Task: estimate the r2SCAN on r2SCAN+rVV10 geometries result for a surface Mo atom (bonded to O, H and 10 Mo; 1.2 Å below the adsorbate-free surface's top heavy atom; one of 2 alike) beside reacted SiH4 (split into SiH3 (on O) and H (on Mo)) on Mo(110), with half a layer of O in threefold hollows (2×1) (coverage 0.89 per nm²) (remark: other products may be lower).
Answer: ground-state QTAIM charge of Mo 0.47 e and Bader atomic charge q(Mo) in the core-hole final state, hole charge counted 0.02 e